{"compound": "a-InGaZnO4 at a low density of 4.75 g/cm³", "system": "In atom (bonded to 5 O at 2.08 to 2.13 Å), quenched sample no. 7, free of defects", "method": "HSE06 on r2SCAN geometries", "remark": "such values missed their lab check, which had only other elements; a learned potential made the glass", "quadrupole coupling constant C_Q of ¹¹⁵In [MHz]": 140}